Within r2SCAN+rVV10, tetragonal Tl2KCsCl8 (space group I-4, No. 82) is found to have a shortest Tl–Cl bond length of 2.46 angstrom, a shortest K–Cl bond length of 3.23 angstrom and a shortest Cs–Cl bond length of 3.39 angstrom.
Within r²SCAN, Ti5Nb2Mo2 (space group C2/m) is found to have a mean Ti Bader volume of 12.7 Å^3, a mean Nb Bader volume of 20.4 Å^3 and a mean Mo Bader volume of 23.7 Å^3.
monoclinic ZrK2Te3 (space group P21/c, No. 14) was studied in r2SCAN+rVV10, where its single-crystal elastic constant C44 equals 5.9 GPa, its single-crystal elastic constant C55 equals 10.1 GPa, its single-crystal elastic constant C66 equals 11.7 GPa, its single-crystal elastic constant C15 equals 5.6 GPa, its single-crystal elastic constant C25 equals 1.5 GPa and its single-crystal elastic constant C35 equals 0.1 GPa.
triclinic C14H20O3 (space group P-1, No. 2) was studied in r2SCAN+rVV10, where its electron effective mass for density of states calculations equals 4.1 m0, its 300 K effective density of conduction-band states N_C equals 2.1e+20 cm^-3, its energy distance from the lowest conduction band to the next equals 0.26 eV, its hole effective mass m_h* equals 14 m0, its valence band DOS mass equals 9.3 m0 and its valence band effective density of states N_v at 300 K equals 7.1e+20 cm^-3.